PBE0-D3(BJ)/SMD//B3LYP-D4 with no outer waters predicts that the aqueous 1:1 reaction of [Y(H2O)8]³⁺ with the C6H4O2²⁻ anion yielding [Y(C6H4O2)(H2O)7]⁺ plus H2O (ligand, in any protonation state: catecholate) (remark: the same calculation in ωB97M-V/SMD missed its lab check; the method's mean absolute error on like measurements is 8.8 log units) has a base-10 logarithm of the binding constant K at 25 °C of 23.3. LC-ωPBE-D3(BJ)/SMD//B3LYP-D4 with no outer waters gives the aqueous equilibrium [GaCl2(H2O)4]⁺ + Cl⁻ ⇌ [GaCl3(H2O)] + 3 H2O (remark: the same calculation in ωB97M-V/SMD missed its lab check; the method's mean absolute error on like measurements is 8.8 log units) a base-10 logarithm of the binding constant K at 25 °C of 12.9.